{"compound": "Ir₆FeW", "space_group": "P4/mmm", "system": "Au_Ir defect (site 2 of 2), 1 out of 24", "method": "r2SCAN", "electronic density of states near the Fermi level (within about 0.4 eV) [states/eV per atom]": 0.577, "net spin magnetic moment per cell [μ_B]": 0.000, "largest atomic spin magnetic moment [μ_B]": 3.448}
{"compound": "Pt₂CoFe", "space_group": "Cmmm", "system": "Ru_Fe defect, 1 out of 8", "method": "BEEF-vdW", "electronic density of states near the Fermi level (within about 0.4 eV) [states/eV per atom]": 1.009, "spin polarization ratio near the Fermi energy [%]": -51.60, "net spin magnetic moment per cell [μ_B]": 42.7, "largest atomic spin magnetic moment [μ_B]": 3.055}
{"compound": "Cu₃Co₃Te₈", "space_group": "R-3m", "system": "Cu_Te⁰ defect (next to 2 Co and 2 Cu), 28-atom supercell", "method": "HSE06", "electronic density of states near the Fermi level (within about 0.4 eV) [states/eV per atom]": 0.283}
{"compound": "Bi₂Rh", "space_group": "P2₁/c", "method": "WC", "electronic density of states near the Fermi level (within about 0.4 eV) [states/eV per atom]": 0.365}
{"compound": "hexagonal gallium monotelluride", "space_group": "P6₃/mmc", "system": "Zn_Te defect, 1 out of 16", "method": "rVV10", "electronic density of states near the Fermi level (within about 0.4 eV) [states/eV per atom]": 0.138}
{"compound": "NiO2F", "space_group": "C2221", "system": "neutral Ni vacancy, 32-atom cell", "method": "r2SCAN", "electronic density of states near the Fermi level (within about 0.4 eV) [states/eV per atom]": 0.159, "spin polarization ratio near the Fermi energy [%]": 85.40, "net spin magnetic moment per cell [μ_B]": 4, "largest atomic spin magnetic moment [μ_B]": 1.308}
{"compound": "LaSnSe", "space_group": "I4/mmm", "method": "HSE06", "electronic density of states near the Fermi level (within about 0.4 eV) [states/eV per atom]": 0.378}
{"compound": "Mg8AuAl2", "space_group": "Immm", "method": "PBEsol", "electronic density of states near the Fermi level (within about 0.4 eV) [states/eV per atom]": 0.347, "G_Hill [GPa]": 17.07, "Hill Young's modulus E_H [GPa]": 45.78, "Poisson's ratio (Voigt–Reuss–Hill average)": 0.341, "longitudinal sound velocity v_l (polycrystalline) [km/s]": 4.643, "shear sound speed (polycrystalline) [km/s]": 2.281}
{"compound": "ditantalum silicide", "space_group": "I4/mcm", "system": "Be_Si defect, 25% Be doping", "method": "PBEsol", "electronic density of states near the Fermi level (within about 0.4 eV) [states/eV per atom]": 0.511}
{"compound": "Ga₃AuPd₄Sr₂", "space_group": "P-4m2", "system": "Auᵢ⁰ defect, 30-atom supercell", "method": "EV93", "remark": "doubtful: a label or description may not fit the structure that was computed", "electronic density of states near the Fermi level (within about 0.4 eV) [states/eV per atom]": 0.432}
{"compound": "Pt₅W", "space_group": "R32", "system": "v_Pt⁰ defect (next to 9 Pt and 3 W), 24-atom supercell", "method": "LAK", "electronic density of states near the Fermi level (within about 0.4 eV) [states/eV per atom]": 0.775}
{"compound": "Ni3In2Se2", "space_group": "R-3m", "system": "Pt substituting for Ni, 1 in 12", "method": "v2-sregTM", "electronic density of states near the Fermi level (within about 0.4 eV) [states/eV per atom]": 0.494}
{"compound": "PdBa₂O₂F₂", "space_group": "I4/mmm", "method": "BLYP", "electronic density of states near the Fermi level (within about 0.4 eV) [states/eV per atom]": 0.465}
{"compound": "Pd9Ag2Sn", "space_group": "P4/mmm", "system": "neutral He interstitial, 24-atom cell", "method": "r2SCAN+SOC", "electronic density of states near the Fermi level (within about 0.4 eV) [states/eV per atom]": 0.770}
{"compound": "L12 Ru₃Nb", "system": "Cd_Ru defect, 1 out of 24", "method": "r2SCAN", "electronic density of states near the Fermi level (within about 0.4 eV) [states/eV per atom]": 0.996}
{"compound": "InCu₅", "space_group": "P-62m", "system": "Pb_In defect, 1 out of 6", "method": "HISS", "electronic density of states near the Fermi level (within about 0.4 eV) [states/eV per atom]": 0.233}
{"compound": "Al₃CuCo", "space_group": "R3m", "system": "Pb_Al defect (next to 3 Co), 1 out of 21", "method": "HSE06", "electronic density of states near the Fermi level (within about 0.4 eV) [states/eV per atom]": 0.293, "spin polarization ratio near the Fermi energy [%]": -13.33, "net spin magnetic moment per cell [μ_B]": 11.88, "largest atomic spin magnetic moment [μ_B]": 1.845}
{"compound": "neptunium monosulfide", "space_group": "Pm-3m", "experiment": "NpS (NaCl type, Fm-3m): ordered moment = 0.9 μB (for Np)", "method": "PBEsol", "electronic density of states near the Fermi level (within about 0.4 eV) [states/eV per atom]": 2.308, "spin polarization ratio near the Fermi energy [%]": 82.93, "largest atomic spin magnetic moment [μ_B]": 3.817}
{"compound": "AlInSrGe₂", "space_group": "P3m1", "system": "Ga_Al defect, 1 out of 9", "method": "HSE06", "electronic density of states near the Fermi level (within about 0.4 eV) [states/eV per atom]": 0.090}
{"compound": "ZnIr₇", "space_group": "Fm-3m", "system": "v_Ir⁰ defect (next to 10 Ir and 2 Zn), 32-atom supercell", "method": "HISS", "electronic density of states near the Fermi level (within about 0.4 eV) [states/eV per atom]": 0.521}
{"compound": "Rh₃IrMg₄", "space_group": "R-3m", "system": "Cd_Mg defect (next to 3 Ir and 5 Rh), 1 out of 16", "method": "PBEsol", "electronic density of states near the Fermi level (within about 0.4 eV) [states/eV per atom]": 0.823}
{"compound": "SnIn₆Ag₂", "space_group": "Cm", "system": "Sn_In⁰ defect (site 6 of 6), 27-atom supercell", "method": "LDA", "electronic density of states near the Fermi level (within about 0.4 eV) [states/eV per atom]": 0.413}
{"compound": "RhSrF₆", "space_group": "R-3m", "system": "Fᵢ⁰ defect, 24-atom supercell", "method": "r2SCAN", "remark": "doubtful: the cells may differ in a second way, such as a distortion that only some of them made, so their differences needn't come from the stated change", "electronic density of states near the Fermi level (within about 0.4 eV) [states/eV per atom]": 0.181, "spin polarization ratio near the Fermi energy [%]": -73.19}
{"compound": "Ca3PdGe3", "space_group": "Cmcm", "system": "neutral Ge interstitial, 28-atom cell", "method": "r2SCAN", "electronic density of states near the Fermi level (within about 0.4 eV) [states/eV per atom]": 0.333}
{"compound": "Ni₁₀Fe₂AsP", "space_group": "I4/mmm", "method": "WC", "electronic density of states near the Fermi level (within about 0.4 eV) [states/eV per atom]": 0.633, "spin polarization ratio near the Fermi energy [%]": -34.85, "largest atomic spin magnetic moment [μ_B]": 3.054}
{"compound": "Sn₄Cd₂SeS₅", "space_group": "Amm2", "method": "r2SCAN+rVV10", "electronic density of states near the Fermi level (within about 0.4 eV) [states/eV per atom]": 0.067, "E_mix (ref. CdSn₂S₃ and CdSn₂Se₃, both I4/mmm) [meV per atom]": 6.388}
{"compound": "Ga₃U", "space_group": "Pm-3m", "experiment": "ordered moment = 0.9 μB (for U, magnetically ordered state)", "method": "HSE06", "electronic density of states near the Fermi level (within about 0.4 eV) [states/eV per atom]": 0.319, "largest atomic spin magnetic moment [μ_B]": 2.266}
{"compound": "TiHfGe", "space_group": "P-62m", "method": "PBEsol", "electronic density of states near the Fermi level (within about 0.4 eV) [states/eV per atom]": 0.622}
{"compound": "V₃WTa₂C₆", "space_group": "C2/m", "system": "Va_Ta⁰ defect, 24-atom supercell", "method": "mBEEF", "electronic density of states near the Fermi level (within about 0.4 eV) [states/eV per atom]": 0.397}
{"compound": "CaCuO2", "space_group": "P4/mmm", "system": "Na substituting for Cu, 1 in 8", "method": "r2SCAN", "electronic density of states near the Fermi level (within about 0.4 eV) [states/eV per atom]": 0.150}
{"compound": "V₈Ta₃Hf", "space_group": "P3m1", "method": "r2SCAN", "electronic density of states near the Fermi level (within about 0.4 eV) [states/eV per atom]": 1.219}
{"compound": "Ir3Cu", "space_group": "P4/mmm", "system": "Rh substituting for Ir (next to 12 Ir), 8.33% Rh", "method": "SOGGA", "electronic density of states near the Fermi level (within about 0.4 eV) [states/eV per atom]": 0.836}